DFT results

Calculations on ScAs on InGaAs$_{2}$(001) with r2SCAN with HSE06 band edges (remark: this method failed a lab check: a barrier's change between two contacts on one III–V crystal; this method failed a lab check: a barrier's change between two nitrides or other such compounds on Si or Ge) yield an n-type barrier height of -0.17 eV and a p-type barrier height of 0.69 eV.

Calculations on R32 Ni3Se2(10-11) on Pbca PdSe2(001) with r2SCAN+rVV10 with HSE06 band edges (remark: this method failed a lab check: a barrier's change between two metals on one substrate) yield an n-type barrier height of 0.29 eV.

Calculations on Ag(111) on AlPO4(10−12) (berlinite structure) with r2SCAN+rVV10 with HSE06 band edges yield an n-type barrier height of 2.86 eV.

With r2SCAN with hybrid band edges, we obtain for the a-Ti$_{0.8}$Sr$_{0.2}$O$_{1.8}$/4H-SiC interface (remark: a learned potential made the glass; this method failed a lab check: barrier for electrons) a conduction band discontinuity ΔE$_{c}$ (positive if higher in the insulator) of -0.172 eV.

Calculations on Yb on InAlAs2(110) with r2SCAN with HSE06 band edges (remark: this method failed a lab check: a barrier's change between two contacts on one III–V crystal; this method failed a lab check: a barrier's change between two nitrides or other such compounds on Si or Ge) yield an n-type barrier height of 0.16 eV.

With r2SCAN with HSE06 band edges, we obtain for Eu on AlAs(001) (remark: this method failed a lab check: a barrier's change between two contacts on one III–V crystal; this method failed a lab check: a barrier's change between two nitrides or other such compounds on Si or Ge) an n-type barrier height of 0.37 eV.

Calculations on amorphous Ti0.9Lu0.1O1.95 on monolayer MoSe2 with r2SCAN with hybrid band edges (remark: a learned potential made the glass; this method failed its lab check) yield a conduction band discontinuity ΔE$_{c}$ (positive if higher in the insulator) of 0.239 eV.

With r2SCAN with hybrid band edges, we obtain for the a-Ti$_{0.7}$Ta$_{0.3}$O$_{1.56}$N$_{0.39}$/GaN interface (remark: a learned potential made the glass; this method failed a lab check: barrier for electrons) a conduction band discontinuity ΔE$_{c}$ (positive if higher in the insulator) of 0.532 eV.

With r2SCAN with HSE06 band edges, we obtain for Cu on Cd$_{2}$SeTe(001) (remark: this method failed a lab check: a barrier's change between two contacts on one III–V crystal; this method failed a lab check: a barrier's change between two nitrides or other such compounds on Si or Ge) an n-type barrier height of -0.01 eV.

With r2SCAN with HSE06 band edges, we obtain for Au3In on Ga2AsSb(001) (remark: this method failed its lab check) an n-type barrier height of 0.25 eV and a p-type barrier height of 0.17 eV.

Calculations on the Ru(0001)–single-layer Bi$_{2}$Se$_{3}$ interface with r2SCAN+rVV10 with HSE06 band edges (remark: this method failed a lab check: a barrier's change between two contacts, against spectra) yield an n-type barrier height of -0.95 eV.

Calculations on the cubic HfW$_{2}$(100)/orthorhombic Cd$_{2}$GeAs$_{4}$(001) interface with r2SCAN+rVV10 with HSE06 band edges (remark: this method failed a lab check: a barrier's change between two metals on one substrate) yield an n-type barrier height of 0.46 eV and a p-type barrier height of 0.27 eV.

With r2SCAN+rVV10 with HSE06 band edges, we obtain for R32 Ni3S2(10-11) on Pna21 BiInO3(110) (remark: this method failed a lab check: a barrier's change between two metals on one substrate) an n-type barrier height of 1.39 eV.

With r2SCAN with HSE06 band edges, we obtain for NbIr on 4H-SiC(000$\bar{1}$) (remark: this method failed its lab check) an n-type barrier height of 1.11 eV and a p-type barrier height of 2.03 eV.

With r2SCAN+rVV10 with HSE06 band edges, we obtain for the bcc Ta(110)/orthorhombic PdSe$_{2}$(001) interface (remark: this method failed a lab check: a barrier's change between two metals on one substrate) an n-type barrier height of 0.39 eV.

Calculations on monolayer Bi2Se3 on RhTe2 with r2SCAN+rVV10 with HSE06 band edges (remark: this method failed a lab check: a barrier's change between two contacts, against spectra) yield an n-type barrier height of -0.535 eV.

With r2SCAN+rVV10 with HSE06 band edges, we obtain for the Cu$_{3}$Au(111)–single-layer Bi$_{2}$Se$_{3}$ interface (remark: this method failed a lab check: a barrier's change between two contacts, against spectra) an n-type barrier height of -0.96 eV.

Calculations on LaS on Si(111) with r2SCAN with HSE06 band edges (remark: this method failed its lab check) yield an n-type barrier height of 0.49 eV and a p-type barrier height of 0.63 eV.

With r2SCAN with HSE06 band edges, we obtain for YSi on AlGaAs$_{2}$(001) (remark: this method failed a lab check: a barrier's change between two contacts on one III–V crystal; this method failed a lab check: a barrier's change between two nitrides or other such compounds on Si or Ge) an n-type barrier height of 0.55 eV and a p-type barrier height of 1.19 eV.

With r2SCAN with HSE06 band edges, we obtain for Pt on In$_{2}$AsP(001) (remark: this method failed a lab check: a barrier's change between two contacts on one III–V crystal; this method failed a lab check: a barrier's change between two nitrides or other such compounds on Si or Ge) an n-type barrier height of -0.01 eV and a p-type barrier height of 0.77 eV.

Calculations on TiN(001) on AlPO$_{4}$(10$\bar{1}$2) with r2SCAN+rVV10 with HSE06 band edges yield an n-type barrier height of 1.60 eV.

Calculations on PtSn$_{4}$ on GaAs(110) with r2SCAN with HSE06 band edges (remark: this method failed its lab check) yield an n-type barrier height of 0.88 eV and a p-type barrier height of 0.34 eV.

With r2SCAN with HSE06 band edges, we obtain for Li on InGaAs$_{2}$(001) (remark: this method failed a lab check: a barrier's change between two contacts on one III–V crystal; this method failed a lab check: a barrier's change between two nitrides or other such compounds on Si or Ge) an n-type barrier height of -0.47 eV and a p-type barrier height of 0.98 eV.